r2SCAN+rVV10 gives AgK2S4Sb (space group Pnn2, no. 34) a modulus of rigidity (G) of 13.1 GPa, an E of 33.7 GPa, a Poisson's coefficient ν of 0.28, a density of 3.44 g/cm³, a bulk modulus of elasticity of 25.6 GPa and a universal anisotropy index (5G_V/GR + KV/KR − 6) of 0.18.